First-principles data

Fe2WNb3 (P4/mmm), in the ferromagnetic phase | HSE | net magnetization 0.45 μB/atom
V3WO8 (Cmmm), biaxially strained by +1% in the (001) plane | GGA-PBEsol | net magnetization 0.36 μB/atom
Ir2CoSi4 (C2/m), keeping the CoIr2Ge4 lattice | r²SCAN | net magnetization 0.07 μB/atom
CoFeSi (P6_3/mmc), keeping the FeCoGa lattice | EV93 | net magnetization 1.01 μB/atom
cupric molybdate-III, biaxially strained by +2% in the (001) plane | r²SCAN | net magnetization 0.17 μB/atom
CoMn2Si3 (Cmmm) | OFR2 | net magnetization 0.00 μB/atom
FeMnSi (Cm) | GGA-PBEsol | net magnetization 0.00 μB/atom
NiGa2S4 (C2/m), -4.5% biaxial strain in the (001) plane | HSE06+D3(BJ) | net magnetization 0.00 μB/atom
ZnCo3Ca2 (R-3m) | GGA-PBEsol | net magnetization 0.53 μB/atom
Fe3Pt2Pd3 (R-3m), keeping the Co3Pt2Fe3 lattice | HSE | net magnetization 1.43 μB/atom
PbTi2NbO6 (Fm-3m), at 8 GPa | r²SCAN (remark: doubtful: a missing or small moment may come from starting with too little spin, or none) | net magnetization 0.00 μB/atom
MnCo3Al2 (P-3m1), +3% uniaxial strain along [0001], other dimensions held | AM05 | net magnetization 0.69 μB/atom